DFT results

| Compound | Case | Theory | Remark | Si-Ge Wiberg bond order (bond to the leaving group) | Intrinsic atomic orbital charge on the central Si [e] | Intrinsic atomic orbital charge on the leaving Ge [e] | Si-O Wiberg bond order (forming bond) |
|---|---|---|---|---|---|---|---|
| the transition state in the aqueous oxidation of the Si-Ge bond of SiH2-Ge on an edge of a ten-atom cage cut from silicon and capped with H, as on a (100) face, with Si elsewhere (a cluster model of SiGe) by peracetic acid | 3 further explicit waters, etchant at 1 mol/L, one-step oxidation; at this point: Ge-O forms, Si-O forms, Si-Ge breaks, O-O breaks and H transfer | ωB97M-V/SMD//B3LYP-D4 | a structure keeps a stray imaginary mode | 0.72 | 0.59 | -0.12 | 0.44 |